{"formula": "Mg-Cd-Pt-Au compound Mg5CdPt4Au2", "sg": "I4/mmm", "case": "15 GPa", "xc": "PBEsol", "min. optical phonon freq. at Γ (imag. as negative) [cm⁻¹]": 76.70}
{"formula": "CdO", "sg": "Fm-3m", "xc": "r2SCAN", "volumetric mass density [g/cm³]": 8.184, "mean nearest-neighbour (NN) spacing [Å]": 2.353, "cell length a [Å]": 4.706, "average distance from the Cd site to its 6 nearest neighbors [Å]": 2.353, "lab value": "density 8 g/cm³, a = 4.695 Å (298 K)"}
{"formula": "CrRu2Si (chromium ruthenium silicide)", "sg": "R-3m", "xc": "PBEsol", "magnetization M [μB per atom]": 0.00}
{"formula": "Ta-Mo compound Ta2Mo3", "sg": "I4/mmm", "xc": "PBEsol", "D(E) averaged from about 0.2 eV below to about 0.2 eV above EF [states/eV per atom]": 0.534, "polycrystalline shear modulus in the Voigt-Reuss-Hill approximation [GPa]": 107.4, "isotropic Young's modulus in the Voigt–Reuss–Hill (VRH) scheme [GPa]": 282.5, "C11 [GPa]": 452.0, "C12 [GPa]": 153.5, "C13 [GPa]": 159.5}